DFT results

With detailed balance with unit sticking on r²SCAN+rVV10//rev-vdW-DF2, we obtain for H₂/MoSi₂(101̄1) (hexagonal phase, Si termination) (remark: the same calculation in rev-vdW-DF2 missed its lab check on binding energies) a common logarithm of the desorption rate coefficient k_des in s⁻¹ at 200 °C of 11.4, a common logarithm of the desorption rate coefficient k_des in s⁻¹ at 300 °C of 11.3 and a common logarithm of the desorption rate coefficient k_des in s⁻¹ at 400 °C of 11.3.